DFT results

Q: What does r2SCAN meta-GGA give for W at the Σ19 (116)[1-10] symmetric tilt grain boundary in bcc Mo (substituting for Mo, 3.27 solute atoms per nm²) (remark: the solute's site lies off the boundary plane)?
A: The minimum W-Mo distance is 2.68 Å, the net Bader charge of the W solute atom is -0.13 e and the normal expansion relative to the clean grain boundary is 0.00 Å.